When a (100) film of Hf4Ru3Ir (about 11 Å thick ({110} on the underlying cubic axes), with Fe for the outermost Ru) is calculated with mBEEF, the N(E) within ~0.2 eV of EF is 0.417 states/eV per atom, the spin polarisation in the vicinity of the Fermi level is -20.37 % and the maximum site-projected spin moment is 1.844 μ_B.
We ran vdW-DF-cx on RuMo(100) surface in C2 (14.0 Å film) and found that its N(E) within ~0.2 eV of EF is 1.061 states/eV per atom.
When Pt₃Ru₂(101̄1) surface in R3̄m (4.7 Å film) is calculated with optB88-vdW, the N(E) within ~0.2 eV of EF is 1.557 states/eV per atom.
We ran DFT (PBEsol) on AgLa₂Si₃ in P6̄m2 and found that its N(E) within ~0.2 eV of EF is 0.622 states/eV per atom, its arithmetic mean of the Voigt and Reuss shear moduli is 39.42 GPa, its Hill Young's modulus EH is 102.6 GPa, its elastic constant C11 is 135.6 GPa, its elastic constant C12 is 83.14 GPa and its elastic constant C13 is 56.39 GPa.